Simulation summary

r2SCAN+rVV10 gives Sr6Si2ON [Fm-3m] a color coordinate L* of 60, a colour parameter a* of -3, a b* of -5 and a chroma C* of 5.
r2SCAN+rVV10 predicts that alpha-ZnC2O4·2H2O has a conduction-band density-of-states effective mass of 2.6 m₀, an effective density of states in the conduction band at 300 K of 1e+20 cm⁻³, an energy separation to the next conduction band of 0.18 eV, a m_h* of 1.8 m₀, a hole DOS mass m_dh of 9.6 m₀ and an effective valence band density of states (300 K) of 7.5e+20 cm⁻³.
r2SCAN+U+rVV10 gives NaLiCoBr4 [I-4] an average Bader volume of Na of 10.5 Å3, an average Bader volume of Li of 3.8 Å3, an average Bader volume of Co of 14.3 Å3 and an average Bader volume of Br of 42.3 Å3.
r2SCAN gives ZrNiAuAl [P63mc] an average interband ε₂ between 800 and 2500 nm of 23.